DFT results

[PBEsol on r2SCAN+rVV10 geometries] a free-standing (111) film of 5 cation layers cut from polar orthorhombic (Pca21) Hf0.5Zr0.5O2, polar axis c, Hf and Zr in alternate planes, with 1 × (Cl⁻ added on the positive face and H⁺ added on the negative face) per 45 Å² cell (remark: not checked against measurements; sensitive to the arrangement of H): ΔE_vac (P+ surface minus P− surface) = 1.36 eV
[LDA on r2SCAN+rVV10 geometries] a free-standing (001) film of 6 cation layers cut from polar orthorhombic (Pca21) HfO2, polar axis c, with 1 × (NH2⁻ added on the positive face and H⁺ added on the negative face) per 26 Å² cell (remark: not checked against measurements; sensitive to the arrangement of H): ΔE_vac (P+ surface minus P− surface) = -1.31 eV
[PBEsol on r2SCAN+rVV10 geometries] free-standing ZrO₂ slab (parent phase: polar orthorhombic Pca21, orientation: (101), cation layers: 12), P ∥ c, 3 H₂O(ads) per face and 1 H⁺ transferred (+ face → − face) per 37 Å² cell (remark: not checked against measurements; sensitive to the arrangement of H): ΔE_vac (P+ surface minus P− surface) = 0.10 eV